Calculated properties

DFT (PBEsol) predicts that tetragonal AgIn2SbTe2 [I-4m2, No. 119] has an average volume per atom of 34 Å3/atom. r2SCAN meta-GGA predicts that tetragonal HfAu5Zn4 [P4/mmm, No. 123] has a near-Fermi-level density of states (DOS, window half-width ≈ 0.4 eV) of 0.362 states/eV per atom. r2SCAN meta-GGA predicts that Br substituting for Se (next to 3 Ta) in a sheet of VTaCSe2 (25% Br) has a near-Fermi-level density of states (DOS, window half-width ≈ 0.4 eV) of 0.342 states/eV per atom. r2SCAN-L predicts that a cubic TiMo2Al(110) slab [F-43m, No. 216] (11.0 Å film) has a near-Fermi-level density of states (DOS, window half-width ≈ 0.2 eV) of 0.745 states/eV per atom. DFT (PBEsol) predicts that an orthorhombic La3B2N4(100) slab [Immm, No. 71] (5.4 Å film) (remark: doubtful: the cells may differ in a second way, such as a distortion that only some of them made, so their differences needn't come from the stated change) has a specific surface energy of 1.4 J/m^2. r2SCAN meta-GGA predicts that the point defect Au_Pt in tetragonal BaPtSi3 [I4mm, No. 107] (1 in 5) has a near-Fermi-level density of states (DOS, window half-width ≈ 0.4 eV) of 0.307 states/eV per atom. r2SCAN meta-GGA gives a neutral Sn vacancy (site 1 of 2) in GeSiCSn [Pm] (32-atom cell, from the pure elements) an E_form of 0.0 eV. HSE06 hybrid DFT predicts that a neutral H interstitial in KAg3CdC6N6 [P312] (34-atom cell) has a computed max. energy gap near E_F of 2.098 eV, a computed energy of the lowest unoccupied state relative to the highest occupied state of 1.495 eV, a net spin magnetisation per cell of 1 Bohr magnetons and a largest on-site spin moment of 0.231 Bohr magnetons. r2SCAN meta-GGA predicts that tetragonal Ba2MgSi2O7 has an average volume per atom of 15 Å3/atom. DFT-LDA predicts that an orthorhombic ZrRhGe(010) slab [Pnma, No. 62] (8.0 Å film) has a workfunction of 4.5 eV. MS0 predicts that the point defect Br_Se (site 5 of 5) in monoclinic Hf4S2Se5Te [Pm, No. 6] (1 in 10) (remark: doubtful) has a net spin magnetisation per cell of 0.055 Bohr magnetons and a largest on-site spin moment of 0.014 Bohr magnetons. r2SCAN+D3(BJ) predicts that Cl substituting for S (site 2 of 2) in AgAlS2 [Pna21] (1 in 16) has an energy of substitution of 2.2 eV. HSE06 hybrid DFT gives rhombohedral ordered ScTe0.5Se0.5 [R-3m, No. 166] a near-Fermi-level density of states (DOS, window half-width ≈ 0.2 eV) of 0.425 states/eV per atom and a mean Fermi velocity ⟨v_F⟩ of 3.962 10⁵ m/s. MEAM (force field) gives tetragonal V2Pt3 [I4/mmm, No. 139] a Hill shear modulus of 147.3 GPa, an E_Hill of 372.8 GPa, a stiffness matrix element C11 of 609.5 GPa, a stiffness matrix element C12 of 91.18 GPa, a stiffness matrix element C13 of 110.1 GPa and a stiffness matrix element C33 of 541.4 GPa. r2SCAN meta-GGA gives the point defect Ru_Ni in monoclinic Hf3Co7Ni2 [C2/m, No. 12] (1 in 6) an a of 8.213 Å, a lattice constant b of 4.749 Å, a cell parameter along the c axis of 8.540 Å, an avg. dopant–NN distance (6 neighbors) of 2.487 Å and a ΔV/V (per-atom volumes) of 0.780 %. DFT (PBEsol) gives a neutral Hf-on-Sc antisite (next to 12 Al and 4 Sc) in Sc3HfAl8 [Cm] (36-atom cell) a near-Fermi-level density of states (DOS, window half-width ≈ 0.4 eV) of 0.466 states/eV per atom. rev-vdW-DF2 predicts that rhombohedral BaAu6Si8 [R-3, No. 148] has a near-Fermi-level density of states (DOS, window half-width ≈ 0.4 eV) of 0.357 states/eV per atom. DFT (PBEsol) predicts that orthorhombic IrCo6Ni5 [Immm, No. 71] has a near-Fermi-level density of states (DOS, window half-width ≈ 0.4 eV) of 1.237 states/eV per atom, a spin polarization around the Fermi energy of -49.07 % and a largest on-site spin moment of 1.698 Bohr magnetons. DFT-LDA predicts that a sheet of PbMn2Br6 [C2/m] (1 layer) has a magnetic moment of 1.1 μB per atom. r2SCAN meta-GGA predicts that the (110) surface of AuZnGe [F-43m] (8.6 Å film) has a workfunction of 4.6 eV. DFT (PBEsol) predicts that the neutral point defect Sc_As in rhombohedral Sc2SnAs [R-3m, No. 166] (28-atom cell, from the pure elements) has an E_form of 5.5 eV. DFT (PBEsol) predicts that rhombohedral Ti3MoC3N [R3m, No. 160] has an average volume per atom of 10 Å3/atom. rVV10 predicts that triclinic MnVSn2Se8 [P-1, No. 2] (remark: not the ground state; doubtful: it relaxed to a cell whose proportions differ from the given one's by over 8%) has a bulk elastic modulus of 41 GPa. HSE06 hybrid DFT predicts that orthorhombic CdZn2SeTe2 [C222, No. 21] has a computed max. energy gap near E_F of 0.732 eV and a computed energy of the lowest unoccupied state relative to the highest occupied state of 0.732 eV.